{"compound": "Sn₄Ra₉O₁₇(110) surface", "space_group": "I4̄", "method": "r2SCAN", "surface energy σ [J/m^2]": 0.5}
{"compound": "Pa₃RbO₈(0001) surface", "space_group": "R3̄m", "method": "r2SCAN+rVV10", "remark": "may be polar", "surface energy σ [J/m^2]": 1.7}
{"compound": "Nd2CoO4", "space_group": "I4/mmm", "system": "(116) surface", "method": "r2SCAN", "surface energy σ [J/m^2]": 1.1}
{"compound": "Ga₂Ta₄C₃(011̄2) surface", "space_group": "P3̄m1", "method": "r2SCAN", "surface energy σ [J/m^2]": 1.8}
{"compound": "Zn₃Rh₂Ca(202̄1) surface", "space_group": "P6/mmm", "method": "PBEsol", "surface energy σ [J/m^2]": 1.4}
{"compound": "Hf9C8O2", "space_group": "R-3m", "system": "(0001) surface", "method": "PBEsol", "surface energy σ [J/m^2]": 0.1}
{"compound": "InZn₃LiS₅(13̄0) surface", "space_group": "P1", "method": "r2SCAN+rVV10", "surface energy σ [J/m^2]": 0.7}
{"compound": "Zn₁₂Mg₂CaGeF₃₂(121) surface", "space_group": "C2", "method": "r2SCAN+rVV10", "surface energy σ [J/m^2]": 0.7}
{"compound": "BiSc₃B₄O₁₂(111̄) surface", "space_group": "C2/c", "method": "r2SCAN", "surface energy σ [J/m^2]": 0.8}
{"compound": "MgTlLiKSbSe₄(0001) surface", "space_group": "R3m", "method": "r2SCAN+rVV10", "remark": "may be polar", "surface energy σ [J/m^2]": 0.7}
{"compound": "Sr3Hf2Ta2N8", "space_group": "C2/m", "system": "(11-1) surface", "method": "r2SCAN", "surface energy σ [J/m^2]": 0.8}
{"compound": "MgLi₈(100) surface", "space_group": "I4/mmm", "method": "r2SCAN", "surface energy σ [J/m^2]": 0.5}
{"compound": "Ga₂In₁₂MnMgLiAs₁₆(101̄) surface", "space_group": "C2", "method": "r2SCAN+rVV10", "surface energy σ [J/m^2]": 0.7}
{"compound": "Ga₂Be₆Cd₂₇S₃₅(101) surface", "space_group": "P1", "method": "r2SCAN", "surface energy σ [J/m^2]": 0.6}
{"compound": "GaRhMg₂(0001) surface", "space_group": "P6₃/mmc", "method": "r2SCAN+rVV10", "surface energy σ [J/m^2]": 1.0}
{"compound": "Pd₁₆B₃(001) surface", "space_group": "C2/c", "method": "r2SCAN", "surface energy σ [J/m^2]": 1.6}
{"compound": "magnesium gallium selenide (MgGa₂Se₄)", "space_group": "Pnnm", "system": "(010) surface plane", "method": "r2SCAN+rVV10", "surface energy σ [J/m^2]": 0.1}
{"compound": "AlGa₅Sb₅As(132) surface", "space_group": "Pmm2", "method": "r2SCAN+rVV10", "surface energy σ [J/m^2]": 0.7}
{"compound": "Ba₄GeP₄(211) surface", "space_group": "P4̄3n", "method": "r2SCAN+rVV10", "surface energy σ [J/m^2]": 0.8}
{"compound": "TcVSi₄(101) surface", "space_group": "P2₁/m", "method": "r2SCAN", "surface energy σ [J/m^2]": 2.2}
{"compound": "Ag2MgSiSe4", "space_group": "I-4", "system": "(110) surface", "method": "r2SCAN+rVV10", "surface energy σ [J/m^2]": 0.6}
{"compound": "CO₄SF₂(001) surface", "space_group": "P4̄2₁m", "method": "r2SCAN+rVV10", "surface energy σ [J/m^2]": 0.1}
{"compound": "Os4HgSb12", "space_group": "Im-3", "system": "(110) surface", "method": "r2SCAN", "surface energy σ [J/m^2]": 0.8}
{"compound": "Ti₂Sc₄C₅(131) surface", "space_group": "C2/m", "method": "r2SCAN", "surface energy σ [J/m^2]": 1.4}